Calculated properties

## cubic KNbF₃ (Pm-3m)
DFT (r2SCAN) results
density: 3.78 g/cm³
energy relative to competing phases: 372 meV atom⁻¹
cohesive energy: 4.56 eV per atom

## orthorhombic Rb₃MnFeSe₄ (Cmm2)
DFT (r2SCAN) results
density: 3.78 g/cm³
energy relative to competing phases: 18 meV atom⁻¹
cohesive energy: 3.37 eV per atom

## orthorhombic Cs₂Pd₃S₄ (Fmmm)
DFT (r2SCAN) results
density: 4.87 g/cm³
energy relative to competing phases: -103 meV atom⁻¹
cohesive energy: 3.73 eV per atom
experiment: Cs2Pd3S4 (C2/m): density = 4.93 g/cm³ (pycnometry)

## tetragonal Li₄Sr (I4/mmm)
DFT (r2SCAN) results
density: 1.33 g/cm³
energy relative to competing phases: 44 meV atom⁻¹
cohesive energy: 1.58 eV per atom
electronic density of states at the Fermi level N(EF): 0.57 per eV per atom

## rhombohedral SiCl₂ (R-3)
r2SCAN+D4 results
density: 1.90 g/cm³
energy relative to competing phases: 92 meV atom⁻¹

## rhombohedral Li₃Y₂Sb₃ (R-3m)
DFT-PBE results
density: 5.01 g/cm³
energy relative to competing phases: 3 meV atom⁻¹
cohesive energy: 3.58 eV per atom
electronic density of states at the Fermi level N(EF): 0.097 per eV per atom

## tetragonal LuB₄ (P4/mbm)
DFT (r2SCAN) results
density: 7.43 g/cm³
energy relative to competing phases: -94 meV atom⁻¹
cohesive energy: 6.42 eV per atom
electronic density of states at the Fermi level N(EF): 0.09 per eV per atom
experiment: density = 7.37 g/cm³ (tetragonal, theoretical density from lattice)

## tetragonal NaCo₂Ge₂ (I4/mmm)
DFT (r2SCAN) results
density: 6.15 g/cm³
energy relative to competing phases: 70 meV atom⁻¹
cohesive energy: 3.71 eV per atom
electronic density of states at the Fermi level N(EF): 0.54 per eV per atom

## orthorhombic FeCrF₇ (Imma)
r2SCAN+U results
density: 3.23 g/cm³
energy relative to competing phases: 27 meV atom⁻¹

## rhombohedral VFeCoBe (R-3m)
DFT (r2SCAN) results
density: 7.23 g/cm³
cohesive energy: 4.64 eV per atom

## rhombohedral GeO (R3m)
r2SCAN+rVV10 results
density: 4.66 g/cm³
energy relative to competing phases: 514 meV atom⁻¹
cohesive energy: 4.37 eV per atom

## tetragonal NaPb₂NbO₅ (P4mm)
vdW-DF-cx results
density: 7.12 g/cm³

## trigonal YBe₂C₂ (P-3m1)
DFT (r2SCAN) results
density: 4.12 g/cm³
energy relative to competing phases: 200 meV atom⁻¹
cohesive energy: 5.55 eV per atom
electronic density of states at the Fermi level N(EF): 0.37 per eV per atom

## monoclinic Fe₂NiPt₂ (C2/m)
DFT (r2SCAN) results
density: 13.95 g/cm³
energy relative to competing phases: 57 meV atom⁻¹
cohesive energy: 5.31 eV per atom
electronic density of states at the Fermi level N(EF): 0.64 per eV per atom

## CrWF6 (Fm-3m)
DFT (r2SCAN) results
density: 4.74 g/cm³
energy relative to competing phases: 183 meV atom⁻¹
cohesive energy: 4.73 eV per atom

## anti-Th3P4-type Nd₄Sb₃
r2SCAN+rVV10 results
density: 7.39 g/cm³
energy relative to competing phases: 9 meV atom⁻¹
electronic density of states at the Fermi level N(EF): 0.99 per eV per atom